* Hf3Zr2VN6 (hafnium zirconium vanadium nitride) (P4mm, #99), neutral v_N center (site 4 of 6), 48-atom cell: HSE06 (remark: not the ground state) highest spin magnetic moment among all atomic sites 2.093 Bohr magnetons
* Ta2RuNiSi2 (R3m), (11-20) surface, 4.1 Å film: HSE06 electron affinity (EA) 4.1 eV